First-principles data

Compound, Space group, Case, Method, Remark, Result
Fr₃HI₂, P3̄m1, -, PBEsol, -, lowest q = 0 optical phonon frequency ν_opt (minus sign if imaginary) 25.08 cm⁻¹; ε_∞ (isotropic average) 3.176; static refractive index n(0) averaged over directions 1.782; birefringence (n_e − n_o) 0.021
AlCaCl₅, C2/c, -, HSE06, -, conduction-band effective mass 0.67 m₀
caesium auride, Pm3̄m, 2 GPa, GW (G0W0@PBE), -, calculated smallest valence-to-conduction band gap at the same k-point 2.004 eV
WMo2S6, -, sheet, GW (G0W0@r2SCAN), -, calculated smallest valence-to-conduction band gap at the same k-point 2.644 eV
CoCuCl₃Br, P1, -, PBEsol, -, net magnetic moment μ 0.00 μ_B/atom
ordered Cd₀.₅Hg₀.₂₅Zn₀.₂₅S, Pm, +1.5% (001) biaxial strain, r2SCAN, -, "m_h* (harmonic average over directions) 0.386 m₀; E_strained − E_unstrained 2.839 meV per atom; average in-plane normal stress (+ tensile, − compressive) 1.327 GPa"
Ag₂Te₂S, C2/m, +3% [010] uniaxial strain, r2SCAN, -, mean atomic volume 27.5 Å3/atom
BiScPb₂O₆, Fm3̄m, -, HSE06, -, conduction-band effective mass 0.38 m₀
Sn₃GaIn₂Ag₂, C222, -1% (100) biaxial strain, r2SCAN, "doubtful: the k-mesh, or the interpolation on it, may be too coarse", (100) out-of-plane strain 1.563 %
Sb₂STe₂, Cm, -, r2SCAN+D3(BJ), -, mean atomic volume 30.2 Å3/atom
C₃HClS₃, P2₁/c, -, DD-r2SCANH, -, calculated VBM–CBM gap 4.05 eV
Sn₃SeTe₂, P3̄m1, -, vdW-DF3-opt2, -, mean atomic volume 30.4 Å3/atom